Calculated properties

We ran r2SCAN on HSE06 geometries on the Mg(Hf)-N(O) associate in monoclinic HfO2 (P2_1/c, monoclinic) (charge 0, spin 1/2, on the O site with 3 Hf at a mean 2.08 Å, about C1 symmetry, nucleus: O with 1 N at 1.37 Å, 1 Mg at 2.16 Å and 1 Hf at 2.19 Å, 1.37 Å from the atom with the most spin) and found that its ¹⁷O quadrupolar coupling constant CQ is -12.4 MHz and its N↑ − N↓ in the atom's Voronoi cell is 0.177 electrons.